We ran r2SCAN on HSE06 geometries on Al on Si's site next to In on Si's site in diamond cubic Si (Fd-3m) (charge -1, spin 1/2, about C3v symmetry, nucleus: Si with 4 Si at 2.35 to 2.36 Å, 5.81 Å from the atom with the most spin, mean of 3 alike) (remark: the isotropic part lacks core polarization) and found that its isotropic ²⁹Si hyperfine parameter A_iso is -10.5 MHz and its axial component b of the ²⁹Si hyperfine tensor (A∥ = a + 2b) is -1.64 MHz.